Computed values

## 3R-MoS2 (R3m), sheet, 4 layers
hybrid DFT (HSE06) results
remark: doubtful: the step to a band edge, which was taken from another method's bands, may not hold here
calculated smallest direct gap: 2.174 eV